Within HSE06 on r2SCAN geometries, an In atom (neighbours O at 2.10, 2.16, 2.17, 2.20, 2.25 and 2.39 Å; nearest metal In at 3.01 Å; 2.65 Å from the defect) at interstitial H (charge 0; as H on metal; nearest metals Zn at 1.7 Å, In at 2.2 Å, Zn at 2.3 Å, In at 2.6 Å and Zn at 2.9 Å) in amorphous oxide of In and Zn in the atomic ratio 1:1 (remark: a learned potential made the glass; the structure isn't a minimum in HSE06; this method's Ga and In couplings were 30 to 70% too small in two measured radicals; the isotropic part lacks core polarization; this form is never the stable one in HSE06) is found to have a ¹¹⁵In Fermi contact hyperfine coupling of -82.5 MHz, an A_min(¹¹⁵In) (hyperfine principal value of smallest magnitude) of -80.1 MHz, a ¹¹⁵In hyperfine coupling tensor principal component (intermediate in magnitude) of -81.7 MHz and a ¹¹⁵In hyperfine interaction along the principal axis of strongest coupling of -85.7 MHz.

Within r2SCAN, an In atom (bonded to 6 O; 3.38 Å from the defect) at interstitial H (charge -1; as H on metal; nearest metals Ga at 1.7 Å, In at 1.7 Å, Ga at 2.6 Å, In at 2.9 Å and In at 3.4 Å) in amorphous oxide of In and Ga in the atomic ratio 3:1 (remark: not checked against measurements; a learned potential made the glass; usually not the lowest form at this charge; includes a lasting rearrangement of the glass; without the cell's charged background, about 0.2 eV higher per unit of positive charge; with the core hole its sign may differ) is found to have an initial-state In 1s binding energy relative to the average for indium in the defect-free film of -0.13 eV and an initial-state In 1s core-level shift (CLS) from the same atom's binding energy in the pristine structure of -0.05 eV.

O on As's site with added H near the interface of Al2O3 on As-terminated In0.5Ga0.5As(001) (4.4 Å into the In0.5Ga0.5As from interface 1, the upper As-terminated (001) face of In0.5Ga0.5As against Al2O3) was studied in HISS (remark: one site in one model; a metastable level in HSE06; its depth differs with its charge; the same calculation in HSE06 missed its lab check), where its (+2/+1) charge transition level above the VBM of In0.5Ga0.5As equals 0.38 eV.

Within rev-vdW-DF2, SiOCH(CH3)2 adsorbed on Si-terminated C54-TiSi2(111) is found to have a net Bader charge of the adsorbate of -0.21 e, a work function change upon adsorption at one adsorbate per 1.36 nm² of -0.31 eV and a highest-frequency harmonic mode of the adsorbate of 3022 cm^-1.

Cd-doped polar orthorhombic ZrO2 (Pca2₁) with Cd on 6.25% of cation sites and charge-compensating vacancies on 3.12% of O sites (stress-free, one quasi-random Zr30Cd2O62 cell, single domain, axis 1 the long one and 3 along the polarization as counted from fluorite) was studied in r2SCAN+rVV10, where its clamped-ion piezoelectric stress constant e33 equals 0.58 C/m², its e33 − e33^(0), with e33^(0) the clamped-ion term equals -1.84 C/m² and its unrelaxed-ion elastic constant C33 equals 402 GPa.

a 6-atom ruthenium cluster supported on hydroxylated α-Al2O3(0001) bearing 15.3 bridging OH per square nanometre (lowest form found, unreacted with the surface) was studied in rev-vdW-DF2 (remark: the same calculation in r2SCAN+rVV10 missed its lab check; rests on an intact structure that is metastable against reacting with the surface), where its Eb/n relative to isolated adatoms (positive = attractive) equals 3.47 eV and its E_(N−1) + E1 − EN (adsorbed clusters and isolated adatom) equals 5.03 eV.

benzaldehyde adsorbed on amorphous SiO2 with 4.1 OH per nm² (coverage 0.69 per nm², intact) was studied in r2SCAN+rVV10 (remark: one small patch, and a learned potential made the glass; the surface is metastable, as it has a lower form; at best metastable, as a reacted form is lower in r2SCAN+rVV10), where its net Bader charge of the adsorbate equals 0.08 e and its shift in the local vacuum level above the surface upon adsorption equals 0.10 eV.

An O atom (bonded to 2 Ga and 1 Zn; 2.75 Å from the defect) at an O vacancy holding two H (charge +2; as one H on metal and a hydroxyl; the missing O was bonded to 2 Ga and 1 Zn; nearest metals Ga at 1.8 Å, Zn at 2.0 Å, Ga at 2.7 Å, Zn at 3.1 Å and Zn at 3.6 Å) in amorphous InGaZnO4 of low density (5.24 g/cm³) was studied in r2SCAN (remark: such values missed their lab check; a learned potential made the glass), where its ¹⁷O quadrupolar coupling constant C_Q equals -5.00 MHz and its electric-field-gradient (EFG) asymmetry η equals 0.83.